First-principles data

[SevenNet-l3i5+D3(BJ) (machine-learned potential)] HfZn₄GeO₈ (C2/m) (remark: without LO-TO splitting): highest-frequency Γ mode without LO–TO splitting = 683 cm^-1